First-principles data

InLaSeTe (R3m) / r²SCAN / calculated band gap 1.10 eV
Cu12PtNi (P-1) / HSE06 / calculated band gap 0.00 eV